Calculated properties

wurtzite gallium nitride in P6_3mc, Fe replacing Ga next to Si replacing Ga, charge +1, spin 5/2, about C1 symmetry, nucleus: Ga with 4 N at 1.94 to 1.96 Å, 3.2 Å from the atom with the most spin | HSE (remark: the isotropic part lacks core polarization) | isotropic ⁶⁹Ga hyperfine coupling a: 5.95 MHz | axial ⁶⁹Ga hyperfine coupling b (A∥ = a + 2b): 1.02 MHz
β-gallium oxide in C2/m, Be replacing Ga next to a H interstitial, charge +1, spin 1/2, on the Ga site with 4 O at a mean 1.84 Å, about C1 symmetry, nucleus: Ga with 4 O at 1.83 to 1.87 Å, 3.23 Å from the atom with the most spin | HSE (remark: the isotropic part lacks core polarization) | isotropic ⁶⁹Ga hyperfine coupling a: -26.1 MHz | axial ⁶⁹Ga hyperfine coupling b (A∥ = a + 2b): 0.55 MHz
cubic gallium phosphide, Te replacing P next to a vacancy on the Ga sublattice, charge +1, spin 3/2, about C3v symmetry, nucleus: Ga with 4 P at 2.35 to 2.37 Å, 2.36 Å from the atom with the most spin, mean of 3 alike | r2SCAN on HSE06 geometries (remark: the ground state is unsure; the isotropic part lacks core polarization; in a test radical the isotropic part was over 25% off the all-electron value) | isotropic ⁶⁹Ga hyperfine coupling a: -12.3 MHz | axial ⁶⁹Ga hyperfine coupling b (A∥ = a + 2b): 1.41 MHz
zinc-blende GaAs in F-43m, Pd on Ga's site, charge 0, spin 3/2, about Td symmetry, nucleus: Ga with 4 As at 2.45 Å, 6.92 Å from the atom with the most spin, mean of 12 alike | PBEsol on HSE06 geometries (remark: the ground state is unsure; the isotropic part lacks core polarization) | isotropic ⁶⁹Ga hyperfine coupling a: 1.31 MHz | axial ⁶⁹Ga hyperfine coupling b (A∥ = a + 2b): 0.23 MHz
rutile tin dioxide, Ga replacing Sn next to a vacancy on the O sublattice, charge +2, spin 1/2, about Cs symmetry, nucleus: Ga with 5 O at 1.84 to 2.19 Å, part of the defect, 2.19 Å from the atom with the most spin | DD-PBE0 on HSE06 geometries (remark: the isotropic part lacks core polarization) | isotropic ⁶⁹Ga hyperfine coupling a: -28.8 MHz | axial ⁶⁹Ga hyperfine coupling b (A∥ = a + 2b): -1.07 MHz
cubic magnesium oxide in Fm-3m, Ga replacing Mg next to Ga replacing Mg, charge -1, spin 1/2, about C2h symmetry, nucleus: Ga with 5 O at 2.13 to 2.44 Å, part of the defect and with the most spin, mean of 2 alike | DD-PBE0 on HSE06 geometries (remark: this charge is never the stable one; the isotropic part lacks core polarization) | isotropic ⁶⁹Ga hyperfine coupling a: 5494 MHz | axial ⁶⁹Ga hyperfine coupling b (A∥ = a + 2b): 13.5 MHz